## Bi₂RhSc (space group P4/nmm)
r2SCAN meta-GGA results
shortest Rh–Bi bond length: 2.77 angstrom
shortest Sc–Rh bond length: 2.95 angstrom
nearest-neighbour Bi–Bi distance: 3.18 angstrom

## VTi₂Si₆ (space group C222)
r2SCAN meta-GGA results
nearest-neighbour Si–Si distance: 2.51 angstrom
shortest V–Si bond length: 2.53 angstrom
shortest Ti–Si bond length: 2.55 angstrom

## MnMg₃Li₂O₆ (space group C2/m)
r2SCAN+U results
shortest Mn–O bond length: 1.92 angstrom
shortest Mg–O bond length: 2.01 angstrom
shortest Li–O bond length: 2.06 angstrom

## C₁₂H₁₅FN₂O₄ (space group C2)
r2SCAN+rVV10 results
shortest C–F bond length: 1.40 angstrom

## YBaS₂F (space group P4/mmm)
r2SCAN+rVV10 results
shortest Y–F bond length: 2.16 angstrom
shortest Y–S bond length: 2.66 angstrom
shortest Ba–S bond length: 3.43 angstrom

## MgHTe (space group C2/m)
r2SCAN+rVV10 results
nearest-neighbour H–H distance: 0.74 angstrom
shortest Mg–Te bond length: 2.79 angstrom

## SrCaSi (space group P4/nmm)
r2SCAN meta-GGA results
shortest Ca–Si bond length: 3.03 angstrom
shortest Sr–Si bond length: 3.14 angstrom

## SrAg6Ga4 (space group P-6m2)
r2SCAN meta-GGA results
shortest Ag–Ga bond length: 2.62 angstrom
shortest Sr–Ga bond length: 3.42 angstrom